{"compound": "alpha-cristobalite SiO₂", "method": "GGA-PBE", "remark": "doubtful: it includes the strain energy of another functional's geometry", "energy relative to the Cmce structure [meV/atom]": -8.09}
{"compound": "fluorite-type CoSi₂", "method": "DFT-LDA", "remark": "doubtful: it includes the strain energy of another functional's geometry", "energy relative to the Cmce structure [meV/atom]": -31.41}